Calculations on monoclinic ordered Sn0.5Ge0.5Se2 [P2_1/c, no. 14] (ε_[010] = -0.8%, uniaxial) with LDA yield an E_strained − E_unstrained of 0.220 meV/atom and a σ (uniaxial, tension positive) of -0.213 GPa.
With PBE+D2, we obtain for MoSeTe [P63mc] (+1% biaxial strain in the (0001) plane) an E_strained − E_unstrained of 2.647 meV/atom and a mean in-plane normal stress in the tension-positive convention of 1.823 GPa.
Calculations on a sheet of GeSe (+1.5% biaxial strain in its plane) with PBEsol yield an E_strained − E_unstrained of 3.492 meV/atom and an avg. in-plane σ_2D (tension > 0) of 0.945 N/m.
With PET-OMat-S+D3(BJ) (machine-learned potential), we obtain for LaBiAl2O6 [P42/mcm] (+1.5% uniaxial strain along [100], other dimensions held) an E_strained − E_unstrained of 2.593 meV/atom and a σ (uniaxial, tension positive) of 5.001 GPa.
Calculations on trigonal ordered MgSe0.25Te0.75 [P3m1, no. 156] ((0001) plane strained biaxially by +1%) with PBE yield an E_strained − E_unstrained of 1.208 meV/atom and a mean in-plane normal stress in the tension-positive convention of 0.603 GPa.
Calculations on CuP2 [P21/c] (+0.75% shear strain between [010] and [001]) with PET-OMat-S (machine-learned potential) yield an E_strained − E_unstrained of 0.191 meV/atom and a shear stress τ of 0.483 GPa.
Calculations on orthorhombic SnGe2SiO8 [Cmmm, no. 65] (ε_[100] = -1.5%, uniaxial) with MACE-MPA-0 (machine-learned potential) yield an E_strained − E_unstrained of 2.804 meV/atom and a σ (uniaxial, tension positive) of -6.122 GPa.
Calculations on Si4Ge3Sn [Cm] (+2.4% uniaxial strain along [010], other dimensions held) with GFN1-xTB (tight binding) yield an E_strained − E_unstrained of 5.352 meV/atom and a σ (uniaxial, tension positive) of 2.895 GPa.